At the HISS level, Na2LiZr3Rh3Sn3 (No. 44) shows a bulk modulus of 133 GPa.
At the r²SCAN level, Mg2Hg3SeTe4 (No. 160) shows a lowest optical phonon at the zone centre (negative if imaginary) of 15.68 cm⁻¹.